Relaxed structures from a DFT study of a Si dangling bond (backed by three Si) near the interface of HfO2 on Si(001)

They can include metastable forms and reference structures, such as a clean host or a free molecule. Learned potentials proposed many of the starting structures, and made any amorphous part.

A reaction's end (H4Hf39O90Si104, charge +1, net moment 1 μB), relaxed in r2SCAN:
237
Lattice="10.8885 0 0 0 10.8885 0 -0.3885 -0.5417 31.6355" pbc="T T T"
O 1.347 9.343 0.157
O 1.212 4.14 0.266
Si 7.649 8.368 0.369
Si 0.175 10.47 0.402
Si 5.37 10.699 0.425
Si 2.424 3.062 0.527
Si 7.465 3.168 0.721
Si 5.844 4.959 0.719
Si 0 5.178 0.651
Si 2.408 8.209 0.677
Si 1.257 1.303 1.669
Si 9.341 9.46 1.683
Si 6.557 1.325 1.829
Si 9.323 4.009 1.916
Si 3.993 4.088 1.919
Si 6.716 6.78 1.886
Si 3.946 9.484 1.872
Si 1.162 6.735 1.962
Si 8.033 -0.033 3.096
Si 10.749 2.589 3.135
Si 2.573 0.003 3.165
Si 5.305 8.11 3.217
Si 10.647 8.138 3.19
Si 5.24 2.643 3.271
Si 2.609 5.429 3.262
Si 8.075 5.457 3.284
Si 9.379 1.287 4.526
Si 1.214 4.001 4.519
Si 1.18 9.508 4.506
Si 6.689 9.501 4.515
Si 3.899 1.3 4.616
Si 6.652 4.048 4.56
Si 3.937 6.789 4.611
Si 9.407 6.788 4.644
Si 5.317 -0.057 5.906
Si 10.725 -0.051 5.908
Si 2.551 2.681 5.939
Si 8.031 2.673 5.89
Si 5.295 5.401 5.938
Si 10.784 5.384 5.917
Si 2.545 8.154 5.905
Si 8.012 8.154 5.932
Si 1.187 1.317 7.274
Si 6.67 1.314 7.273
Si 3.929 4.039 7.298
Si 9.394 4.035 7.254
Si 1.234 6.757 7.292
Si 6.659 6.779 7.276
Si 3.937 9.484 7.259
Si 9.382 9.488 7.298
Si 2.576 -0.037 8.599
Si 5.307 2.673 8.639
Si 10.739 2.688 8.635
Si 8.039 5.411 8.598
Si 5.282 8.119 8.63
Si 10.741 8.113 8.643
Si 8.025 -0.04 8.656
Si 2.589 5.404 8.673
Si 3.915 1.307 9.981
Si 9.39 1.339 10.002
Si 1.211 4.03 10.021
Si 6.685 4.067 9.962
Si 9.386 6.737 10.001
Si 3.966 6.758 10.028
Si 1.242 9.486 9.968
Si 6.642 9.472 9.996
Si -0.098 -0.023 11.319
Si 5.269 -0.046 11.34
Si 8.046 2.739 11.334
Si 2.587 8.137 11.347
Si 7.981 8.065 11.341
Si 2.58 2.662 11.374
Si -0.139 5.396 11.39
Si 5.338 5.381 11.371
Si 6.596 1.422 12.606
Si 9.377 9.489 12.564
Si 3.962 4.019 12.716
Si 1.268 6.76 12.717
Si 3.945 9.458 12.741
Si 1.23 1.306 12.77
Si 9.395 4.048 12.784
Si 6.674 6.703 12.796
Si 7.982 0.011 13.774
Si 10.674 8.119 13.956
Si 2.646 -0.018 14.136
Si -0.07 2.728 14.145
Si 5.298 2.689 14.126
Si 2.661 5.402 14.087
Si 5.266 8.061 14.114
Si 8.04 5.353 14.219
Si 6.697 9.577 15.149
Si 9.223 1.353 15.206
Si 1.4 9.208 15.24
Si 1.335 4.089 15.522
Si 9.497 6.756 15.457
Si 4.001 1.303 15.571
Si 6.624 4.002 15.612
Si 4.012 6.668 15.606
Si 8.101 8.32 16.447
H 0.658 10.134 16.375
Si 10.114 -0.139 16.667
Si 2.105 7.514 16.651
Si 5.571 -0.03 16.75
Si 7.705 2.276 16.782
Si 0.366 5.843 16.764
Si 2.907 2.941 16.89
Si 5.165 5.159 17.114
O 9.175 9.485 17.214
O 6.684 1.073 17.317
O 6.95 7.639 17.322
O 4.029 3.991 17.565
O 4.993 9.889 17.949
H 8.449 2.791 17.955
O 10.421 0.537 18.094
O 2.28 2.305 18.25
O -0.016 5.406 18.261
O 5.714 5.747 18.536
Hf 5.929 8.004 19.032
O 7.676 8.977 19.386
Hf 9.159 10.246 19.403
Hf 0.965 1.427 19.502
O 3.837 7.904 19.527
O 1.618 10.314 19.497
Hf 3.634 10.021 19.694
O 10.54 2.861 19.819
O 8.536 6.15 19.843
O 8.036 0.935 19.913
O 4.294 1.084 19.901
O 5.95 3.024 20.038
Hf 10.08 4.872 20.009
Hf 3.915 3.19 20.238
O 10.074 8.743 20.341
O 2.451 4.573 20.49
Hf 6.799 4.96 20.46
O 5.454 9.737 20.605
O 8.473 3.791 20.695
O 6.469 7.135 20.742
O 10.453 0.391 20.821
Hf 6.194 0.927 20.785
O 2.062 1.995 21.079
O 4.785 5.07 21.06
Hf 3.299 6.634 21.134
Hf 8.337 7.84 21.186
Hf 9.172 2.026 21.426
Hf 0.825 9.591 21.495
O 0.329 5.3 21.563
O 1.498 7.662 21.581
O 2.905 10.096 21.607
O 7.646 9.886 21.85
O 7.266 1.953 22.21
O 4.033 2.884 22.252
Hf 1.637 3.836 22.31
O 4.381 7.705 22.309
O 9.122 6.366 22.42
O 6.875 4.957 22.507
O 5.203 0.46 22.635
O -0.251 2.854 22.582
Hf 3.16 0.868 22.768
Hf 5.68 9.126 22.751
O 3.016 5.461 22.935
O 10.197 8.764 22.892
Hf 0.146 6.79 23.021
Hf 4.991 4.548 23.24
O 7.396 7.975 23.24
O 1.072 -0.207 23.259
O 9.204 0.79 23.404
O 2.02 2.283 23.692
Hf 8.607 9.773 23.723
Hf 7.824 6.019 24.033
Hf 0.19 1.502 24.108
Hf 6.767 1.504 24.129
O 0.853 5.062 24.073
O 5.939 3.258 24.428
O 1.628 7.752 24.351
O 6.672 10.369 24.4
O 3.284 -0.238 24.505
O 5.715 6.014 24.518
O 9.921 6.672 24.848
O 4.959 8.612 24.751
Hf 2.607 6.02 24.966
O 3.649 4.268 25.094
O 8.537 4.432 25.224
Hf 1.639 9.591 25.288
O 5.128 1.334 25.612
O 0.247 2.883 25.555
O 8.851 9.636 25.711
O 0.709 0.417 25.802
O 7.99 1.534 25.775
Hf 10.51 4.825 25.785
O 7.643 7.064 25.842
Hf 4.76 10.281 25.916
Hf 5.669 7.277 26.104
Hf 4.394 3.019 26.4
O 3.657 6.857 26.497
O 1.405 5.69 26.561
Hf 9.398 7.79 26.585
O 0.337 8.725 26.74
O 3.037 9.506 26.801
Hf 7.804 3.307 26.876
O 5.947 4.211 26.9
O 6.219 9.215 27.05
Hf 8.009 -0.117 27.328
O 2.516 2.713 27.342
Hf 0.485 1.846 27.376
O 9.781 3.405 27.373
O 9.885 6.013 27.521
O 9.817 0.518 27.877
O 4.487 0.331 27.957
O 7.093 1.715 28.03
Hf 2.345 6.694 28.138
O 6.122 6.75 28.112
O 8.889 8.92 28.224
O 1.432 0.239 28.559
O 3.685 5.307 28.685
Hf -0.073 9.74 28.699
O 4.738 2.967 28.759
O 7.827 4.339 28.756
Hf 3.119 9.948 28.837
Hf 5.86 4.908 28.888
Hf 10.105 4.648 29.035
O 1.634 8.483 29.012
O 0.543 2.995 29.101
O 6.928 -0.432 29.196
Hf 2.521 3.635 29.156
O 1.208 5.389 29.191
O 4.367 8.439 29.235
Hf 6.356 8.49 29.186
Hf 5.63 1.181 29.288
O 7.49 7.348 30.476
O 10.214 10.244 30.527
O 4.423 -0.042 30.651
O 2.799 2.424 30.73
O 5.361 4.862 30.803
H 7.285 2.29 30.877
O 9.781 5.125 30.929
H 2.671 6.991 31.155
O 6.095 9.007 31.567

A reaction's end (H4Hf39O90Si104, charge +1, net moment 1 μB), relaxed in HSE06:
237
Lattice="10.8885 0 0 0 10.8885 0 -0.3885 -0.5417 31.6355" pbc="T T T"
O 1.341 9.359 0.188
O 1.187 4.141 0.314
Si 7.644 8.399 0.4
Si 0.169 10.485 0.405
Si 5.379 10.73 0.448
Si 2.408 3.077 0.556
Si 5.84 4.974 0.736
Si 10.871 5.191 0.659
Si 2.401 8.229 0.708
Si 7.454 3.187 0.769
Si 1.238 1.318 1.686
Si 9.336 9.486 1.703
Si 6.545 1.346 1.871
Si 9.309 4.038 1.943
Si 3.982 4.109 1.935
Si 6.699 6.803 1.901
Si 3.937 9.515 1.888
Si 1.143 6.751 1.975
Si 8.024 -0.014 3.121
Si 2.554 0.023 3.181
Si 10.732 2.608 3.15
Si 5.285 8.131 3.232
Si 10.631 8.157 3.205
Si 5.22 2.666 3.294
Si 2.591 5.447 3.274
Si 8.051 5.481 3.302
Si 9.361 1.31 4.543
Si 1.195 4.02 4.527
Si 1.16 9.527 4.516
Si 6.67 9.52 4.527
Si 3.874 1.322 4.63
Si 6.63 4.071 4.574
Si 3.914 6.811 4.62
Si 9.384 6.812 4.656
Si 5.292 -0.038 5.916
Si 10.702 -0.034 5.924
Si 8.006 2.693 5.905
Si 10.76 5.402 5.924
Si 2.518 8.173 5.918
Si 7.987 8.174 5.947
Si 2.525 2.701 5.953
Si 5.269 5.422 5.95
Si 1.163 1.335 7.281
Si 6.64 1.334 7.278
Si 3.9 4.06 7.303
Si 9.369 4.055 7.257
Si 1.202 6.777 7.295
Si 6.632 6.799 7.282
Si 3.91 9.504 7.263
Si 9.351 9.509 7.308
Si 2.549 -0.021 8.613
Si 5.273 2.69 8.65
Si 10.709 2.705 8.641
Si 8.012 5.429 8.606
Si 5.252 8.139 8.636
Si 7.986 -0.021 8.671
Si 2.554 5.422 8.681
Si 10.709 8.131 8.656
Si 3.883 1.326 9.99
Si 9.359 1.356 9.999
Si 1.176 4.047 10.019
Si 6.653 4.085 9.958
Si 3.93 6.78 10.021
Si 9.351 6.758 10.006
Si 1.208 9.505 9.972
Si 6.596 9.494 10.004
Si -0.138 -0.005 11.328
Si 8.012 2.754 11.336
Si 7.938 8.091 11.35
Si 5.219 -0.035 11.372
Si 2.537 2.675 11.384
Si 5.3 5.4 11.366
Si 10.714 5.411 11.397
Si 2.555 8.153 11.354
Si 6.574 1.43 12.603
Si 9.35 9.491 12.566
Si 3.932 4.032 12.699
Si 1.237 6.768 12.704
Si 1.187 1.323 12.774
Si 9.357 4.061 12.776
Si 6.619 6.73 12.786
Si 3.872 9.487 12.768
Si 7.981 0.043 13.803
Si 10.682 8.148 13.948
Si 5.268 2.699 14.118
Si 2.639 5.411 14.081
Si 5.207 8.082 14.126
Si 2.532 -0.034 14.179
Si -0.137 2.724 14.152
Si 7.985 5.372 14.194
Si 6.658 9.597 15.127
Si 9.233 1.322 15.286
Si 9.455 6.77 15.389
Si 1.108 9.416 15.414
Si 3.954 1.308 15.523
Si 1.294 4.094 15.482
Si 6.584 4.029 15.585
Si 3.912 6.72 15.611
Si 8.093 8.352 16.433
Si 1.977 7.614 16.637
Si 10.313 10.599 16.555
Si 5.536 -0.01 16.74
Si 0.323 5.866 16.707
Si 7.672 2.298 16.765
Si 2.894 2.961 16.866
Si 5.128 5.206 17.091
O 9.16 9.488 17.176
O 6.623 1.115 17.28
O 6.953 7.668 17.31
O 4.01 4.021 17.508
O 4.981 9.911 17.942
O 10.579 0.41 18.012
H 8.364 2.833 17.959
H 2.186 8.038 18.037
O 2.318 2.296 18.227
O -0.034 5.405 18.203
O 5.711 5.757 18.51
Hf 5.969 7.995 19.049
Hf 9.225 10.227 19.312
O 7.724 8.964 19.398
Hf 0.998 1.396 19.46
O 1.672 10.297 19.532
O 3.906 7.896 19.57
Hf 3.675 10.006 19.713
O 10.571 2.832 19.777
O 8.081 0.889 19.884
O 4.338 1.063 19.941
O 8.579 6.134 19.851
O 5.98 3.011 20.048
Hf 10.114 4.848 19.968
Hf 3.957 3.169 20.26
O 10.111 8.744 20.305
O 2.493 4.56 20.494
Hf 6.838 4.943 20.472
O 5.497 9.718 20.604
O 8.514 3.769 20.667
O 6.522 7.11 20.736
O 10.488 0.375 20.769
Hf 6.249 0.881 20.788
O 2.098 1.982 21.055
O 4.823 5.054 21.07
Hf 3.338 6.616 21.144
Hf 8.385 7.844 21.173
Hf 9.212 1.999 21.388
O 0.346 5.277 21.539
Hf 0.855 9.576 21.476
O 1.522 7.645 21.578
O 2.944 10.072 21.627
O 7.625 9.889 21.881
O 7.314 1.921 22.197
O 4.054 2.875 22.266
Hf 1.657 3.816 22.292
O 4.424 7.674 22.322
O 9.142 6.355 22.419
O 6.907 4.934 22.51
O 5.238 0.453 22.644
O -0.22 2.821 22.554
Hf 3.19 0.857 22.755
O 10.192 8.74 22.847
Hf 5.704 9.11 22.763
O 3.04 5.444 22.936
Hf 0.162 6.77 23.002
Hf 5.02 4.538 23.243
O 7.424 7.965 23.241
O 1.089 -0.238 23.256
O 9.245 0.761 23.389
O 2.037 2.261 23.673
Hf 8.623 9.758 23.716
Hf 7.848 6.012 24.028
Hf 0.214 1.481 24.091
Hf 6.773 1.49 24.11
O 0.87 5.048 24.059
O 1.634 7.734 24.347
O 5.971 3.246 24.426
O 6.687 10.357 24.424
O 3.31 -0.259 24.497
O 5.747 5.997 24.521
O 9.938 6.653 24.84
O 4.985 8.59 24.759
Hf 2.617 6.002 24.952
O 3.674 4.258 25.089
O 8.556 4.421 25.224
Hf 1.665 9.58 25.271
O 0.257 2.86 25.545
O 5.131 1.328 25.6
O 8.875 9.613 25.703
O 0.739 0.404 25.791
O 7.995 1.516 25.764
Hf 10.524 4.802 25.773
O 7.663 7.048 25.846
Hf 4.793 10.269 25.901
Hf 5.689 7.255 26.109
Hf 4.398 3.004 26.396
O 1.419 5.663 26.547
O 3.667 6.835 26.49
Hf 9.424 7.773 26.572
O 0.358 8.716 26.736
O 3.066 9.489 26.787
Hf 7.815 3.289 26.863
O 5.953 4.18 26.912
O 6.237 9.19 27.052
Hf 8.034 -0.134 27.314
O 2.531 2.697 27.344
Hf 0.502 1.827 27.363
O 9.794 3.389 27.363
O 9.91 5.992 27.513
O 4.515 0.311 27.947
O 9.843 0.495 27.865
O 7.124 1.696 28.026
Hf 2.343 6.657 28.119
O 6.125 6.729 28.124
O 8.918 8.903 28.213
O 1.451 0.217 28.553
O 7.839 4.322 28.746
O 3.69 5.283 28.684
Hf -0.053 9.723 28.692
O 4.75 2.943 28.778
Hf 3.137 9.926 28.8
Hf 5.866 4.881 28.892
Hf 10.109 4.626 29.024
O 1.662 8.456 28.994
O 0.552 2.977 29.088
O 6.958 -0.448 29.185
Hf 2.526 3.616 29.161
O 1.22 5.36 29.187
Hf 6.381 8.481 29.177
Hf 5.658 1.157 29.276
O 4.407 8.467 29.271
O 7.491 7.378 30.514
O 10.231 10.239 30.525
O 4.469 -0.002 30.675
O 2.775 2.442 30.762
O 5.379 4.847 30.814
H 7.289 2.3 30.932
O 9.788 5.11 30.921
H 2.665 7.009 31.192
O 6.107 9.041 31.625

A reaction's end (H4Hf39O90Si104, charge +1, net moment 1 μB), relaxed in HSE06:
237
Lattice="10.8885 0 0 0 10.8885 0 -0.3885 -0.5417 31.6355" pbc="T T T"
O 1.324 9.362 0.184
O 1.182 4.143 0.301
Si 7.632 8.392 0.399
Si 0.158 10.492 0.412
Si 5.356 10.714 0.439
Si 2.401 3.079 0.556
Si 5.826 4.976 0.742
Si 10.867 5.193 0.662
Si 2.383 8.231 0.707
Si 7.439 3.188 0.764
Si 1.23 1.323 1.688
Si 9.32 9.489 1.699
Si 6.527 1.341 1.853
Si 9.299 4.038 1.935
Si 3.968 4.113 1.937
Si 6.688 6.804 1.903
Si 3.92 9.513 1.889
Si 1.131 6.754 1.977
Si 8.007 -0.011 3.111
Si 10.72 2.612 3.146
Si 2.544 0.027 3.18
Si 5.274 8.134 3.228
Si 10.617 8.16 3.201
Si 5.208 2.664 3.284
Si 2.579 5.451 3.273
Si 8.044 5.482 3.296
Si 9.346 1.314 4.534
Si 1.183 4.025 4.524
Si 1.147 9.532 4.512
Si 6.658 9.526 4.521
Si 3.865 1.326 4.628
Si 6.62 4.072 4.564
Si 3.902 6.817 4.616
Si 9.373 6.815 4.654
Si 5.283 -0.033 5.908
Si 10.689 -0.027 5.909
Si 2.514 2.707 5.943
Si 7.995 2.698 5.892
Si 5.258 5.427 5.934
Si 10.75 5.408 5.917
Si 2.508 8.179 5.907
Si 7.975 8.18 5.936
Si 9.358 4.059 7.249
Si 1.149 1.342 7.27
Si 6.631 1.342 7.27
Si 3.89 4.071 7.291
Si 1.193 6.785 7.289
Si 6.618 6.804 7.269
Si 3.9 9.51 7.255
Si 9.339 9.518 7.297
Si 2.536 -0.014 8.589
Si 5.266 2.705 8.625
Si 10.697 2.708 8.627
Si 7.999 5.437 8.583
Si 5.242 8.145 8.62
Si 10.698 8.142 8.634
Si 7.98 -0.011 8.653
Si 2.545 5.431 8.663
Si 6.649 4.092 9.945
Si 3.87 1.343 9.957
Si 9.35 1.361 9.996
Si 1.163 4.057 10.005
Si 3.919 6.789 10.01
Si 9.336 6.768 9.982
Si 1.193 9.518 9.957
Si 6.591 9.502 9.988
Si 5.215 -0.004 11.318
Si 10.742 0.001 11.318
Si 2.523 2.678 11.349
Si 8.005 2.765 11.319
Si 5.295 5.409 11.337
Si 7.944 8.104 11.323
Si 2.539 8.164 11.324
Si 10.691 5.421 11.36
Si 6.575 1.429 12.586
Si 9.345 9.498 12.571
Si 3.933 4.025 12.661
Si 1.196 6.793 12.673
Si 3.849 9.539 12.706
Si 1.174 1.343 12.764
Si 9.35 4.075 12.765
Si 6.624 6.737 12.754
Si 7.976 0.05 13.78
Si 2.574 5.376 13.985
Si 10.674 8.15 13.962
Si 5.248 8.18 14.009
Si -0.141 2.747 14.142
Si 5.242 2.68 14.076
Si 2.523 -0.015 14.153
Si 8.002 5.408 14.176
Si 6.675 9.616 15.145
Si 9.24 1.318 15.264
Si 3.714 6.946 15.304
Si 9.449 6.787 15.431
Si 1.096 9.461 15.418
Si 3.949 1.301 15.515
Si 6.633 3.967 15.505
Si 1.297 4.112 15.495
H 4.649 6.209 16.396
Si 8.068 8.348 16.453
Si 10.293 -0.277 16.555
Si 1.934 7.654 16.616
Si 5.525 0.001 16.728
Si 7.692 2.268 16.745
Si 0.319 5.867 16.728
Si 2.883 2.934 16.836
Si 5.333 4.931 17.21
O 9.147 9.496 17.188
O 6.617 1.124 17.281
O 6.921 7.672 17.346
O 4.027 3.985 17.497
H 8.363 2.845 17.933
O 4.97 9.932 17.941
O 10.572 0.424 18.011
O 2.295 2.282 18.196
O -0.015 5.4 18.224
O 5.848 5.591 18.562
Hf 5.982 8.046 19.093
Hf 9.245 10.232 19.316
O 7.74 8.976 19.42
Hf 1.006 1.397 19.46
O 3.894 7.876 19.53
O 1.668 10.286 19.516
Hf 3.666 10.005 19.699
O 10.579 2.825 19.786
O 8.094 0.885 19.897
O 8.606 6.132 19.883
O 4.342 1.054 19.953
Hf 10.132 4.839 19.988
O 5.993 2.99 20.079
Hf 3.973 3.155 20.311
O 10.121 8.741 20.309
O 2.509 4.554 20.508
Hf 6.863 4.93 20.507
O 5.498 9.697 20.583
O 8.533 3.761 20.693
O 6.537 7.103 20.74
O 10.502 0.371 20.774
Hf 6.262 0.863 20.801
O 2.111 1.982 21.057
O 4.837 5.047 21.093
Hf 3.337 6.609 21.146
Hf 8.405 7.839 21.189
Hf 9.222 1.986 21.407
Hf 0.859 9.571 21.482
O 0.362 5.276 21.556
O 1.529 7.64 21.584
O 2.943 10.065 21.616
O 7.608 9.896 21.896
O 7.32 1.907 22.216
O 4.061 2.869 22.3
Hf 1.666 3.814 22.314
O 4.43 7.678 22.307
O 9.153 6.352 22.44
O 6.919 4.926 22.544
O 5.234 0.43 22.643
O -0.208 2.82 22.563
Hf 3.186 0.837 22.767
O 10.192 8.739 22.847
Hf 5.708 9.106 22.784
O 3.046 5.451 22.947
Hf 0.172 6.769 23.019
O 7.435 7.965 23.249
O 1.101 -0.235 23.256
Hf 5.025 4.546 23.268
O 9.265 0.753 23.387
O 2.044 2.254 23.683
Hf 8.624 9.759 23.728
Hf 7.862 6.013 24.05
Hf 0.221 1.48 24.105
Hf 6.768 1.491 24.13
O 0.88 5.048 24.075
O 1.64 7.737 24.355
O 6.694 10.358 24.437
O 3.316 -0.27 24.502
O 5.965 3.246 24.452
O 5.757 6.004 24.536
O 4.994 8.59 24.766
O 9.95 6.655 24.856
Hf 2.624 6.009 24.972
O 3.68 4.267 25.102
O 8.567 4.425 25.242
Hf 1.668 9.578 25.292
O 5.128 1.322 25.61
O 0.266 2.863 25.554
O 8.881 9.615 25.711
O 0.747 0.406 25.798
O 8.002 1.52 25.766
Hf 10.537 4.807 25.792
O 7.674 7.056 25.858
Hf 4.789 10.265 25.921
Hf 5.7 7.258 26.127
Hf 4.412 3.009 26.406
O 3.678 6.847 26.5
O 1.431 5.678 26.567
Hf 9.435 7.776 26.59
O 0.363 8.722 26.744
O 3.063 9.498 26.801
Hf 7.829 3.289 26.88
O 5.968 4.182 26.923
O 6.236 9.187 27.064
Hf 8.042 -0.139 27.328
Hf 0.513 1.832 27.374
O 2.544 2.701 27.351
O 9.809 3.395 27.374
O 9.918 5.996 27.527
O 9.848 0.504 27.87
O 4.522 0.306 27.96
O 7.127 1.688 28.03
Hf 2.373 6.675 28.146
O 6.141 6.728 28.134
O 8.929 8.914 28.221
O 1.456 0.226 28.561
O 3.71 5.282 28.683
Hf -0.048 9.733 28.71
O 4.763 2.94 28.784
O 7.851 4.315 28.758
Hf 3.139 9.937 28.832
Hf 5.881 4.88 28.907
Hf 10.131 4.633 29.039
O 1.656 8.471 29.01
O 0.567 2.985 29.094
O 6.955 -0.456 29.196
Hf 2.541 3.621 29.169
O 1.24 5.37 29.198
O 4.372 8.423 29.241
Hf 6.356 8.477 29.198
Hf 5.666 1.156 29.288
O 7.481 7.37 30.512
O 10.224 10.259 30.531
O 4.437 -0.04 30.651
O 2.781 2.441 30.766
O 5.371 4.851 30.818
H 7.263 2.31 30.92
O 9.79 5.126 30.924
H 2.65 7.014 31.191
O 6.08 9.023 31.599
